PET-OMAD-S+D3(BJ) (machine-learned potential) gives WAlO4 (C2/m) (+2% biaxial strain in the (001) plane, other dimensions held) a lowest optical phonon at the zone centre (negative if imaginary) of 160.4 cm⁻¹. MACE-MPA-0+D3(BJ) (machine-learned potential) predicts that ordered Cd₀.₂₅Zn₀.₇₅O (R3̄m) has a lowest optical phonon at the zone centre (negative if imaginary) of 79.42 cm⁻¹. r²SCAN gives ZnTl₂SnAs₄ (I4̄2m) a lowest optical phonon at the zone centre (negative if imaginary) of 41.11 cm⁻¹. HSE gives Ti₃BC₃ (P4/mmm) a lowest optical phonon at the zone centre (negative if imaginary) of 206.1 cm⁻¹.